First-principles data

We ran r²SCAN+U on CeCu3Ru4O12 (Im-3) and found that its shear modulus is 83 GPa and its Young's modulus is 222 GPa.
We ran DFT-PBE on orthorhombic Pt5Al3 (Cmmm) and found that its shear modulus is 70.2 GPa and its Young's modulus is 189 GPa.
When orthorhombic Fe3BO6 (Pnma) is calculated with r²SCAN+U, the shear modulus is 94.1 GPa and the Young's modulus is 244 GPa.
We ran DFT-PBE on ThCr2Si2-type LaIr2Si2 and found that its shear modulus is 100 GPa and its Young's modulus is 244 GPa.
When orthorhombic TiReP (Pnma) (nonmagnetic calculation) is calculated with DFT-r2SCAN, the shear modulus is 107 GPa and the Young's modulus is 280 GPa.
When orthorhombic Th2Ru2Sn (Cmmm) (nonmagnetic calculation) is calculated with DFT-r2SCAN, the shear modulus is 43 GPa and the Young's modulus is 113 GPa.
When KInP2 (P21) is calculated with r²SCAN+rVV10, the shear modulus is 15.4 GPa and the Young's modulus is 40 GPa.
We ran DFT-r2SCAN on spinel magnesium chromite and found that its shear modulus is 74.6 GPa and its Young's modulus is 198 GPa.
When hexagonal TiAuGa (P6_3/mmc) is calculated with DFT-r2SCAN, the shear modulus is 56 GPa and the Young's modulus is 148 GPa.
We ran r²SCAN+U on Ba2LuUO6 (Fm-3m) and found that its shear modulus is 71 GPa and its Young's modulus is 180 GPa.
When tetragonal ThRu2Ge2 (I4/mmm) is calculated with DFT-r2SCAN, the shear modulus is 78 GPa and the Young's modulus is 203 GPa.
When D0a NbPt3 is calculated with DFT-r2SCAN, the shear modulus is 90 GPa and the Young's modulus is 244 GPa.
We ran r²SCAN+rVV10 on rhombohedral CdPtF6 (R-3) and found that its shear modulus is 17 GPa and its Young's modulus is 46 GPa.
When tetragonal TiVIn2 (P4/mmm) (nonmagnetic calculation) is calculated with DFT-r2SCAN, the shear modulus is 64 GPa and the Young's modulus is 163 GPa.
When rhombohedral tungsten(VI) oxide (R3) is calculated with r²SCAN+rVV10, the shear modulus is 38 GPa and the Young's modulus is 91 GPa.
When tetragonal LaZn2Al2 (I4/mmm) is calculated with DFT-r2SCAN, the shear modulus is 54 GPa and the Young's modulus is 134 GPa.
When tetragonal CeOs4B4 (P4_2/n) is calculated with DFT-r2SCAN, the shear modulus is 132 GPa and the Young's modulus is 341 GPa.
We ran r²SCAN+rVV10 on orthorhombic CaHfO2(OH)2 (Fdd2) and found that its shear modulus is 68 GPa and its Young's modulus is 173 GPa.
When tetragonal BaRh2Sn2 (I4/mmm) (nonmagnetic calculation) is calculated with DFT-r2SCAN, the shear modulus is 34 GPa and the Young's modulus is 88 GPa.
We ran DFT-r2SCAN on hexagonal Ti4TaP5 (P-6m2) and found that its shear modulus is 104 GPa and its Young's modulus is 255 GPa.
We ran DFT-PBE on orthorhombic V3Ir11 (Cmmm) and found that its shear modulus is 210.1 GPa and its Young's modulus is 518 GPa.
We ran r²SCAN+rVV10 on MgGe2N2 (P-3m1) and found that its shear modulus is 45.2 GPa and its Young's modulus is 107 GPa.
When tetragonal manganese antimony nitride (P-4m2) is calculated with DFT-r2SCAN, the shear modulus is 48 GPa and the Young's modulus is 121 GPa.
When Tl2PbTe2 (R-3m) is calculated with r²SCAN+rVV10, the shear modulus is 13 GPa and the Young's modulus is 33 GPa.
We ran DFT-r2SCAN on monoclinic NaAg2TaO4 (P2/c) and found that its shear modulus is 26.9 GPa and its Young's modulus is 72 GPa.
We ran DFT-r2SCAN on tetragonal LaOs2Si2 (I4/mmm) and found that its shear modulus is 88 GPa and its Young's modulus is 218 GPa.
We ran r²SCAN+rVV10 on triclinic NbXeBr5 (P-1) and found that its shear modulus is 4 GPa.
We ran r²SCAN+rVV10 on LiAg2VO4 (Pmn21) and found that its shear modulus is 10 GPa and its Young's modulus is 28 GPa.
When monoclinic barium tellurite (P2_1/m) is calculated with DFT-r2SCAN, the shear modulus is 23 GPa and the Young's modulus is 60 GPa.
When Ba2CeF8 (I4/mmm) is calculated with DFT-r2SCAN, the shear modulus is 16 GPa and the Young's modulus is 43 GPa.
When orthorhombic manganese chromate (Cmcm) is calculated with r²SCAN+U, the shear modulus is 40 GPa and the Young's modulus is 98 GPa.
When CsNO2 (P3121) is calculated with r²SCAN+rVV10, the shear modulus is 3 GPa and the Young's modulus is 9 GPa.